First-principles data

r2SCAN run on Mg/Mo co-doped tetragonal ZrO2 (P42/nmc) with 3.12% Mg and 3.12% Mo on the cation sites, stress-free, one quasi-random Zr30MgMoO64 cell (remark: not checked against measurements) finished: ε∞ (mean) = 5.08
r2SCAN+rVV10 run on Be-substituted rocksalt MgO (1 Be_Mg per 16-f.u. cell), (001) film at -1% biaxial strain, space group Cm (remark: not checked against measurements) finished: O contribution to the valence band maximum = 0.98, normalised weight w_O at the conduction band edge = 0.50, normalised weight w_Mg at the conduction band edge = 0.43, normalised weight w_Be at the conduction band edge = 0.07
HSE06 on r2SCAN geometries run on an extra Ga atom in fluorosilicate glass (SiOF) with 7% F, Fermi level at mid-gap (remark: not checked against measurements; the glass is a bond-switching model) finished: energetically favoured charge state = 1 e
ωB97M-V//ωB97X-D3(BJ) run on gas-phase dissociation GaF3(SMe2)⁺ (in loosely held pieces) → GaF3⁺ + Me2S (remark: not checked against measurements) finished: dissociation energy at 0 K = 5.59 eV